At the r2SCAN level, copper replacing palladium (Cu_Pd) (site 2 of 2) in Ba₂CaPd₃O₆ (Fmmm, orthorhombic) (1-in-6 replacement) shows a net spin magnetisation per cell of 1 μ_B and a largest local spin magnetic moment μ_spin of 0.590 μ_B.